According to r²SCAN shifted to the HSE06 gap, KRaBiTeO6 (P4/nmm) has a theoretical onset above band gap of 1.28 eV, an onset of direct absorption at 10 per μm of 3.98 eV, a direct absorption at 589 nm of 0.00 per μm and an efficiency of an ideal solar cell 0.5 μm thick by direct absorption of 0.2 %.
At the r²SCAN+U level, MgZn4Co6O16 (Cm) shows an electrons per atom (filled shells, Zn 3d) of 9.9, a band centre from the valence band top (filled shells, Zn 3d) of -4.85 eV, an electrons per atom (filled shells, Co 3d) of 7.0, a band centre from the valence band top (filled shells, Co 3d) of -3.19 eV, an electrons per atom (filled shells, O 2p) of 5.0 and a band centre from the valence band top (filled shells, O 2p) of -3.62 eV.
According to r²SCAN+rVV10, C16H11N4O3Re (P-1) has a field gradient Vzz (Re) of 8.26 ×10²¹ V/m², a field gradient's asymmetry (Re) of 0.97, a quadrupole coupling size (Re) of 387 MHz and a highest NQR line (Re) of 103 MHz.
According to r²SCAN+rVV10, CaGeSe2 (P21/m) has a mean Bader basin volume (Ca) of 13.6 Å³, a mean Bader basin volume (Ge) of 19.5 Å³ and a mean Bader basin volume (Se) of 32.7 Å³.
At the r2SCAN level, Pd2CuAu2 (C2/m) shows a mean Bader charge (Pd) of -0.02 e, a mean Bader charge (Cu) of 0.38 e and a mean Bader charge (Au) of -0.17 e.
According to r2SCAN, MgMn4Rh5 (P4/mmm) has an electrons per atom (filled shells, Mn 3d) of 5.5, a band centre from the Fermi level (filled shells, Mn 3d) of -2.64 eV, an electrons per atom (filled shells, Rh 4d) of 8.5 and a band centre from the Fermi level (filled shells, Rh 4d) of -2.46 eV.
According to r2SCAN, Li2Cd2O3 (C2/m) has a volume of 12 Å³/atom.
According to r2SCAN, Sc3Sn4 (Cmcm) has an interband ε2 (3 eV) of 17 and an interband ε2 (5 eV) of 9.1.
According to r2SCAN, AuSb2As (Pmm2) has a density of 8.92 g/cm³.
At the r²SCAN+U level, La5FeRe3O16 (P-1) shows a mean Bader basin volume (La) of 17.8 Å³, a mean Bader basin volume (Fe) of 9.1 Å³, a mean Bader basin volume (Re) of 9.8 Å³ and a mean Bader basin volume (O) of 12.4 Å³.
According to r2SCAN, RhIrPt (P4/nmm) has an interband ε2 (0.5 eV) of 212, an interband ε2 (0.75 eV) of 112, an interband ε2 (1 eV) of 63, an interband ε2 (1.25 eV) of 45, an interband ε2 (1.5 eV) of 37 and an interband ε2 (2 eV) of 28.
At the r²SCAN+rVV10 level, FrH2I (Pmmn) shows an electron mass (along a) of 0.80 m_e, an electron mass (along c) of 0.84 m_e and an electron mass (along b) of 0.85 m_e.